First-principles data

- Ca6HfO8 (space group Fm-3m), at 300 K: r²SCAN frequency below which heat is carried in 100 nm grains (50%) 91 cm-1, frequency below which heat is carried in 100 nm grains (90%) 260 cm-1
- TiSnGeO6 (space group P-31c), at 600 K: r²SCAN frequency below which heat is carried in 100 nm grains (50%) 103 cm-1, frequency below which heat is carried in 100 nm grains (90%) 279 cm-1
- TlAcI (space group R-3m), at 300 K: r²SCAN+rVV10 frequency below which heat is carried in 100 nm grains (50%) 33 cm-1, frequency below which heat is carried in 100 nm grains (90%) 93 cm-1
- MnInGaS4 (space group R3m), at 300 K: r²SCAN+rVV10 frequency below which heat is carried in 100 nm grains (50%) 65 cm-1, frequency below which heat is carried in 100 nm grains (90%) 120 cm-1
- GaV2O5 (space group C2/c), at 300 K: r²SCAN+U frequency below which heat is carried in 100 nm grains (50%) 106 cm-1, frequency below which heat is carried in 100 nm grains (90%) 285 cm-1
- La2ZnPdO6 (space group P2_1/c), at 300 K: r²SCAN frequency below which heat is carried in 100 nm grains (50%) 64 cm-1, frequency below which heat is carried in 100 nm grains (90%) 210 cm-1
- MnPtSbO6 (space group C2/c), at 600 K: r²SCAN+U frequency below which heat is carried in 100 nm grains (50%) 95 cm-1, frequency below which heat is carried in 100 nm grains (90%) 246 cm-1
- YAgW2O8 (space group P2/c), at 300 K: r²SCAN frequency below which heat is carried in 100 nm grains (50%) 92 cm-1, frequency below which heat is carried in 100 nm grains (90%) 692 cm-1
- BaLaAgTe2S (space group Cmcm), at 600 K: r²SCAN+rVV10 frequency below which heat is carried in 100 nm grains (50%) 39 cm-1, frequency below which heat is carried in 100 nm grains (90%) 96 cm-1
- Sm3NiAlS7 (space group P63), at 300 K: r²SCAN frequency below which heat is carried in 100 nm grains (50%) 45 cm-1, frequency below which heat is carried in 100 nm grains (90%) 108 cm-1
- PdPS (space group Pbcn), at 300 K: r²SCAN+rVV10 frequency below which heat is carried in 100 nm grains (50%) 80 cm-1, frequency below which heat is carried in 100 nm grains (90%) 156 cm-1
- K2ZnGe2O6 (space group C2221), at 300 K: r²SCAN frequency below which heat is carried in 100 nm grains (50%) 55 cm-1, frequency below which heat is carried in 100 nm grains (90%) 289 cm-1
- Sn2SeS (space group P21/m), at 300 K: r²SCAN+rVV10 frequency below which heat is carried in 100 nm grains (50%) 49 cm-1, frequency below which heat is carried in 100 nm grains (90%) 155 cm-1
- SrMgSe2 (space group R-3m), at 600 K: r²SCAN+rVV10 frequency below which heat is carried in 100 nm grains (50%) 81 cm-1, frequency below which heat is carried in 100 nm grains (90%) 144 cm-1
- La4Zr3O12 (space group P-1), at 600 K: r²SCAN frequency below which heat is carried in 100 nm grains (50%) 64 cm-1, frequency below which heat is carried in 100 nm grains (90%) 200 cm-1
- Ca6PdO8 (space group Fm-3m), at 300 K: r²SCAN frequency below which heat is carried in 100 nm grains (50%) 111 cm-1, frequency below which heat is carried in 100 nm grains (90%) 275 cm-1